{"compound": "HgCdBr₄", "space_group": "P4̄m2", "method": "r²SCAN+rVV10", "mean Bader basin volume V_Bader of Hg [Å³]": 25.9, "mean Bader basin volume V_Bader of Cd [Å³]": 21.1, "mean Bader basin volume V_Bader of Br [Å³]": 37.0}
{"compound": "Zr₂CoAu", "space_group": "P4/mmm", "method": "DFT (r2SCAN)", "mean Bader basin volume V_Bader of Zr [Å³]": 14.9, "mean Bader basin volume V_Bader of Co [Å³]": 18.8, "mean Bader basin volume V_Bader of Au [Å³]": 24.6}
{"compound": "LiB₂N₂H₁₁", "space_group": "P2₁/c", "method": "r²SCAN+rVV10", "mean Bader basin volume V_Bader of Li [Å³]": 3.4, "mean Bader basin volume V_Bader of B [Å³]": 3.0, "mean Bader basin volume V_Bader of N [Å³]": 15.4, "mean Bader basin volume V_Bader of H [Å³]": 7.3}
{"compound": "BiAlS₃", "space_group": "Ama2", "method": "r²SCAN+rVV10", "mean Bader basin volume V_Bader of Bi [Å³]": 22.4, "mean Bader basin volume V_Bader of Al [Å³]": 5.5, "mean Bader basin volume V_Bader of S [Å³]": 33.5}
{"compound": "NiSnBr₆", "space_group": "P3̄1c", "method": "r²SCAN+U+rVV10", "mean Bader basin volume V_Bader of Ni [Å³]": 11.1, "mean Bader basin volume V_Bader of Sn [Å³]": 14.5, "mean Bader basin volume V_Bader of Br [Å³]": 33.5}
{"compound": "Hf7B4C4", "space_group": "Immm", "method": "DFT (r2SCAN)", "mean Bader basin volume V_Bader of Hf [Å³]": 11.9, "mean Bader basin volume V_Bader of B [Å³]": 10.8, "mean Bader basin volume V_Bader of C [Å³]": 14.1}
{"compound": "Tl₄Bi₂S₅", "space_group": "Pnma", "method": "r²SCAN+rVV10", "mean Bader basin volume V_Bader of Tl [Å³]": 29.9, "mean Bader basin volume V_Bader of Bi [Å³]": 22.1, "mean Bader basin volume V_Bader of S [Å³]": 27.1}
{"compound": "Cu(OH)F", "space_group": "P2₁/c", "method": "r²SCAN+U+rVV10", "mean Bader basin volume V_Bader of Cu [Å³]": 9.4, "mean Bader basin volume V_Bader of O [Å³]": 13.3, "mean Bader basin volume V_Bader of H [Å³]": 1.5, "mean Bader basin volume V_Bader of F [Å³]": 14.3}
{"compound": "SrPt3Ag2", "space_group": "P6/mmm", "method": "DFT (r2SCAN)", "mean Bader basin volume V_Bader of Sr [Å³]": 17.9, "mean Bader basin volume V_Bader of Pt [Å³]": 21.7, "mean Bader basin volume V_Bader of Ag [Å³]": 17.1}
{"compound": "V₃MoFe₂", "space_group": "Cmmm", "method": "DFT (r2SCAN)", "mean Bader basin volume V_Bader of V [Å³]": 10.8, "mean Bader basin volume V_Bader of Mo [Å³]": 17.7, "mean Bader basin volume V_Bader of Fe [Å³]": 14.8}
{"compound": "Mg₄CuIn₃", "space_group": "P4/mmm", "method": "DFT (r2SCAN)", "mean Bader basin volume V_Bader of Mg [Å³]": 7.4, "mean Bader basin volume V_Bader of Cu [Å³]": 28.9, "mean Bader basin volume V_Bader of In [Å³]": 35.9}
{"compound": "Ba3PtAu", "space_group": "C2/m", "method": "DFT (r2SCAN)", "mean Bader basin volume V_Bader of Ba [Å³]": 31.1, "mean Bader basin volume V_Bader of Pt [Å³]": 41.3, "mean Bader basin volume V_Bader of Au [Å³]": 43.2}
{"compound": "AgAlSeS", "space_group": "I2₁2₁2₁", "method": "DFT (r2SCAN)", "mean Bader basin volume V_Bader of Ag [Å³]": 22.2, "mean Bader basin volume V_Bader of Al [Å³]": 5.7, "mean Bader basin volume V_Bader of Se [Å³]": 33.8, "mean Bader basin volume V_Bader of S [Å³]": 29.5}
{"compound": "C15H18ClNO2", "space_group": "P-1", "method": "r²SCAN+rVV10", "mean Bader basin volume V_Bader of C [Å³]": 8.8, "mean Bader basin volume V_Bader of H [Å³]": 6.3, "mean Bader basin volume V_Bader of O [Å³]": 17.5, "mean Bader basin volume V_Bader of N [Å³]": 13.2, "mean Bader basin volume V_Bader of Cl [Å³]": 29.5}
{"compound": "K₂Hg₂Bi", "space_group": "Immm", "method": "r²SCAN+rVV10", "mean Bader basin volume V_Bader of K [Å³]": 22.3, "mean Bader basin volume V_Bader of Hg [Å³]": 36.6, "mean Bader basin volume V_Bader of Bi [Å³]": 49.2}
{"compound": "Pd₃CuZn₁₂", "space_group": "P4/mmm", "method": "DFT (r2SCAN)", "mean Bader basin volume V_Bader of Pd [Å³]": 17.5, "mean Bader basin volume V_Bader of Cu [Å³]": 13.3, "mean Bader basin volume V_Bader of Zn [Å³]": 12.8}